DFT results

| crystal | space group | system | theory | remark | result |
|---|---|---|---|---|---|
| reaction Ru(EtCp)(dmpd)* → Ru(EtCp)* + dmpd* on Ru(10-11) | - | dmpd: 2,4-dimethylpentadienyl | rev-vdW-DF2 | this method missed its lab check; the path may rise further; only an estimate, as no saddle converged | forward activation barrier from the adsorbed reactant 0.49 eV; ETS − E(gas-phase reactant) -1.31 eV |
| intermediate in the gas-phase ligand-exchange reaction VOCl₃ + BH₃ → VH(O)Cl₂ + BH₂Cl | - | singlet, both breaking and forming bonds present | PBE0-D3(BJ)//ωB97X-D3(BJ) | not checked against measurements | H_rel (298 K, separated reactants as zero) -64.5 kJ mol⁻¹ |
| alpha-quartz GeO2 | P3121 | interstitial H, with the pure elements as reservoirs | r²SCAN with HSE06 band edges | not checked against measurements | defect formation energy E^f for a mid-gap Fermi level -0.58 eV; most stable charge state with the Fermi level at midgap 1 e |
| gaseous RhCl⁺ | - | quartet, cation of: rhodium monochloride | ωB97M-V//ωB97X-D3(BJ) | the doublet is spin-contaminated, so the true gap may differ much | electronic spin-state splitting E_doublet − E_quartet 0.43 eV |
| the reaction CHC* → C2* + H* on Pt(111) | - | - | rev-vdW-DF2 | - | C-H bond length in the transition state (breaking bond) 1.57 Å; abs(ν_imag) at the TS, rigid slab 992 cm^-1; transition-state net Bader charge of the adsorbate -0.39 e; change in forward activation energy on including zero-point energy -0.16 eV |
| SiH₃⁺ + F + 2e⁻ channel in electron ionization of gaseous SiH₃F | - | - | ωB97M-V//ωB97X-D3(BJ) | not checked against measurements | reaction threshold energy from thermochemistry at 0 K 14.42 eV |
| bare Cu(111) | - | reaction EtSH → SH* + C2H5* (EtSH = ethanethiol), 0.88 nm² cell, gas at 10 Pa | transition-state theory on r²SCAN+rVV10 | this method missed its lab check on sticking probabilities; with estimated vibrations | lg(A/s⁻¹) for the forward reaction of the adsorbed reactant, T = 250 °C 13.0; decadic logarithm of the rate coefficient in s⁻¹ for reaction out of the adsorbed state at 250 °C 4.2 |
| Hf₅Sn₃ | P6₃/mcm | r2SCAN-relaxed structure | r2SCAN | - | vF (Fermi-surface average) 3.87 ×10⁵ m/s |
| GaN | P6₃mc | wurtzite, [0001] tension at a fixed hydrostatic pressure of 8 GPa, other stress components relaxed, stress and strain relative to the hydrostatic state | PBEsol | - | tensile Cauchy stress σ at a strain of 15% 43.6 GPa; tensile Cauchy stress σ at a strain of 16.3% 43.8 GPa; tensile Cauchy stress σ at a strain of 17.5% 43.7 GPa; tensile Cauchy stress σ at a strain of 18.1% 42.6 GPa; tensile Cauchy stress σ at a strain of 18.8% 41.7 GPa; tensile Cauchy stress σ at a strain of 20% 39.3 GPa |
| reactant complex of the gas-phase oxidative addition Rh(EtCp) + NH3 → RhH(EtCp)(NH2) | - | triplet multiplicity | PW6B95-D3(BJ)//ωB97X-D3(BJ) | not checked against measurements | H_rel (298 K, separated reactants as zero) -97.4 kJ mol⁻¹ |
| amorphous In-Ga-Zn oxide (In:Ga:Zn = 3:2:1) | - | In atom (bonded to 5 O; 3.05 Å from the defect) at interstitial H (charge -1; as H on metal; nearest metals In at 1.7 Å, Zn at 2.8 Å, In at 3.1 Å, Ga at 3.2 Å and Ga at 3.2 Å) | r2SCAN | such values missed their lab check, which had only other elements; a learned potential made the glass; usually not the lowest form at this charge; the sign means little, as η is near 1 | quadrupole coupling constant C_Q of ¹¹⁵In -251 MHz; η (EFG) 0.90 |
| single gas-phase pair of neutral In and Pt atoms | - | head-on approach along the lowest potential curve found, at the stated c.m. energy | scalar-relativistic Hartree-Fock | not checked against measurements | minimum interatomic separation R_min in a collision at 1000 eV 0.754 Å; minimum interatomic separation R_min in a collision at 3000 eV 0.555 Å |
| the reaction Si3H8* → SiH3SiH2SiH2* + H* on Si-terminated ZrSi2(021) (axes c < a < b) | - | - | RPBE//rev-vdW-DF2 | a pose with a barely broken bond is lower; the reactant is unbound in this method, so this means little | forward activation barrier from the adsorbed reactant 0.24 eV |
| amorphous SiO₂ with 4.1 OH per 100 Å² of surface | - | reaction [C4H11O2Si]* + Ru(tmm)(CO)3 → [C4H11O2Si]Ru(tmm)(CO)2* + CO (Ru(tmm)(CO)3 = tricarbonyl(trimethylenemethane)ruthenium) at a full inhibitor layer of butyltrihydroxysilane (bound by Si(nBu)(OH)3 + H* → SiC4H11O2* + H2O; 2.8 per nm²), less one molecule per cell,, 1.45 nm² surface unit cell | r²SCAN+rVV10 | not checked against measurements; from a constrained structure, not a true saddle; one patch of a glass that a learned potential made; the slab has a lower form | ETS − E(separated reactants) 1.19 eV; activation energy Ea referenced to the adsorbed state 1.85 eV |
| B33 HfNi | Cmcm | r2SCAN structure, axes a < c < b | PBEsol | - | ballistic conductance per unit area across the (001) plane 0.450 ×10¹⁵ S/m²; ballistic conductance per unit area across the (100) plane 0.569 ×10¹⁵ S/m²; ballistic conductance per unit area across the (010) plane 0.541 ×10¹⁵ S/m²; ballistic conductance per unit area across the (110) plane 0.571 ×10¹⁵ S/m²; ballistic conductance per unit area across the (101) plane 0.569 ×10¹⁵ S/m²; ballistic conductance per unit area across the (011) plane 0.468 ×10¹⁵ S/m² |
| gas-phase reaction GeH₄ + HCOOH → GeH₃OCHO + H₂ | - | - | transition-state theory with Eckart tunneling on ωB97M-V//ωB97X-D3(BJ) | this method missed its lab check on rates | log10(k∞/k_coll) at 100 °C -25.4; log10(k∞/k_coll) at 200 °C -20.8; log10(k∞/k_coll) at 300 °C -17.8; log10(k∞/k_coll) at 400 °C -15.6 |
| the reaction CH3O* → HCHO* + H* on Al-terminated Al3Ta(110) | - | - | r²SCAN+rVV10//rev-vdW-DF2 | not checked against measurements | energy of reaction with all species adsorbed separately 1.30 eV |
| amorphous In-Ga mixed oxide with a molar In-to-Ga ratio of 3:1 | - | O atom (bonded to 3 In and 1 Ga; 3.29 Å from the defect) at interstitial H (charge -1; as a hydroxyl; nearest metals In at 2.6 Å, In at 2.7 Å, In at 2.8 Å, In at 2.9 Å and In at 3.1 Å) | LAK on r²SCAN geometries | such values missed their lab check; a learned potential made the glass; it may ionize in a larger cell; metals trap two of the electrons, and in HSE06 such forms are almost never as stable as charge +1 | C_Q (e²qQ/h) of ¹⁷O 1.66 MHz |
| amorphous In-Ga-Zn-O (In:Ga:Zn = 3:1:2) | - | O atom (neighbours Ga at 1.85 Å (which has 3 O), Zn at 1.99 Å (4 O), In at 2.22 Å (6 O); 2.9 Å from the defect) at an O vacancy holding one H (charge 0; as H on metal; the missing O was bonded to 3 In and 1 Ga; nearest metals Zn at 1.7 Å, Ga at 1.8 Å, In at 2.5 Å, Zn at 2.9 Å and Zn at 3.5 Å) | r2SCAN | a learned potential made the glass; this form is never the stable one in HSE06 | site-projected s spin magnetisation (PAW sphere) 0.006 electrons; p-electron spin moment of the atom within its PAW sphere 0.052 electrons |
| hydrogen-covered silicon (001)-2×1 surface with a single subsurface carbon atom immediately under the reacting site | - | reaction H* + H* → H2(g) (recombinative desorption) at the two atoms of one dimer (Si-H and Si-H), surface cell area 2.36 nm² | rev-vdW-DF2//r²SCAN+rVV10 | r2SCAN+rVV10 missed its lab check on barriers | energy barrier 2.49 eV; Eb,rev referenced to the adsorbed products 0.56 eV |
| a free-standing (-101) film of 8 cation layers cut from monoclinic (P21/c) Hf0.5Zr0.5O2 | - | Hf and Zr in alternate planes, with 2 × (O replaced by 2 F) on each face per 35 Å² cell | r²SCAN+rVV10 | not checked against measurements | Δd_1,2/d_bulk (cation layers counted from the surface, average of both surfaces) 0.3 %; Δd_2,3/d_bulk (cation layers counted from the surface, average of both surfaces) 0.8 %; Δd_3,4/d_bulk (cation layers counted from the surface, average of both surfaces) 0.1 %; Δd_4,5/d_bulk (cation layers counted from the surface, average of both surfaces) 0.6 % |
| bond-breaking step that turns adsorbed AlF₂ into adsorbed AlF plus fluorine adatom on Al/Rh-terminated RhAl(110) | - | - | harmonic transition-state theory on optB88-vdW//rev-vdW-DF2 | the same calculation in rev-vdW-DF2 missed its lab check on barriers | 200 °C forward rate constant, log10(k/s⁻¹) 4.5; 300 °C forward rate constant, log10(k/s⁻¹) 6.0; 400 °C forward rate constant, log10(k/s⁻¹) 7.1; log10 of the site-normalized backward rate constant in s⁻¹ at unit coverages, 300 °C 10.9 |
| amorphous HfO₂/amorphous InGa₃Zn₂O₈ heterostructure | - | O atom (bonded to 1 Zn at 2.14 Å, 2 Hf at 2.17 to 2.33 Å and 1 In at 2.25 Å; 0.7 Å into the amorphous InGa3Zn2O8 from the interface) in a stack | HSE06 | one small model of the interface | IAO partial charge on O in the ground state -0.99 e |
| one copper atom on free-standing monolayer 1H-WSe₂ with a vacancy of one tungsten and all its six selenium neighbours | - | adsorption site, 74-atom periodic sheet | r²SCAN+rVV10 | - | highest occupied molecular orbital (HOMO) energy with respect to the vacuum on the atom's side of the sheet -5.23 eV; LUMO energy relative to the vacuum level on the atom's side -5.03 eV |